{"formula": "Cu2HfSSe2", "sg": "C2/m", "case": "+2.4% uniaxial strain along [010]", "xc": "DFT-r2SCAN", "volume [Å³/atom]": 20}